{"formula": "Co-Ag-Cu compound CoAg3Cu2", "sg": "C2/m", "case": "(110) face, 10.3 Å film", "xc": "vdW-DF-C09", "density of states within about 0.2 eV of the Fermi level [states/eV per atom]": 0.828, "spin polarisation near the Fermi level [%]": -61.65, "largest spin moment on one atom [μB]": 1.758}
{"formula": "La2Sc2Sb2P(100) slab", "sg": "I4/mmm", "case": "12.0 Å film", "xc": "PET-OMat-S (machine-learned potential)", "surface energy [J/m²]": 0.64}
{"formula": "orthorhombic SiS2", "sg": "Ibam", "case": "Rh substituting for Si, 25% Rh", "xc": "DD-PBE0", "calculated gap between filled and empty levels [eV]": 1.957, "net spin moment of the cell [μB]": 1, "largest spin moment on one atom [μB]": 0.519}
{"formula": "α-CdP2", "case": "nickel substitutional on phosphorus (site 2 of 2), 1 in 16", "xc": "DFT (PBEsol)", "remark": "doubtful", "net spin moment of the cell [μB]": 0.320, "largest spin moment on one atom [μB]": 0.090}
{"formula": "NiV2S4 (nickel vanadium sulfide)", "sg": "C2/m", "case": "(001) face, 5.2 Å film", "xc": "MACE-MPA-0 (machine-learned potential)", "surface energy [J/m²]": 1.07}
{"formula": "Ta4CN", "sg": "C2/m", "xc": "r2SCAN meta-GGA", "density of states within about 0.4 eV of the Fermi level [states/eV per atom]": 0.372}
{"formula": "Ni4AgIn", "sg": "F-43m", "case": "Co substituting for Ni, 1 in 16", "xc": "DFT (PBEsol)", "remark": "doubtful", "substitution energy [eV]": 0.38}
{"formula": "chalcopyrite CuInSe2", "case": "platinum substitutional on copper, 1 in 8", "xc": "vdW-DF3-opt1", "substitution energy [eV]": 1.29}